{"formula": "Co2RhAl3", "sg": "P4/mmm", "xc": "DFT-HSE06", "remark": "without LO-TO splitting", "highest-frequency Γ mode without LO–TO splitting [cm⁻¹]": 406}
{"formula": "LuCoIrGe2", "sg": "I-4m2", "case": "in the LaCoIrGe2 lattice", "xc": "PET-OMat-S (machine-learned potential)", "remark": "without LO-TO splitting", "highest-frequency Γ mode without LO–TO splitting [cm⁻¹]": 236}
{"formula": "LaSc2NC2", "sg": "P-3m1", "xc": "MACE-MPA-0 (machine-learned potential)", "remark": "without LO-TO splitting", "highest-frequency Γ mode without LO–TO splitting [cm⁻¹]": 468}
{"formula": "CaPt3P", "sg": "P4mm", "xc": "DFT-PBEsol", "remark": "without LO-TO splitting", "highest-frequency Γ mode without LO–TO splitting [cm⁻¹]": 459}
{"formula": "Li2Pd3Zn", "sg": "P4/mmm", "xc": "MACE-MPA-0 (machine-learned potential)", "remark": "without LO-TO splitting", "highest-frequency Γ mode without LO–TO splitting [cm⁻¹]": 386}
{"formula": "Mn4Pd4BiSb3", "sg": "P-43m", "xc": "DFT-r2SCAN", "remark": "without LO-TO splitting", "highest-frequency Γ mode without LO–TO splitting [cm⁻¹]": 198}
{"formula": "YNi4Ga", "sg": "Cmmm", "xc": "HISS", "remark": "without LO-TO splitting", "highest-frequency Γ mode without LO–TO splitting [cm⁻¹]": 319}
{"formula": "Nb2Ni", "sg": "I4/mcm", "xc": "DFT-PBEsol", "remark": "without LO-TO splitting", "highest-frequency Γ mode without LO–TO splitting [cm⁻¹]": 318}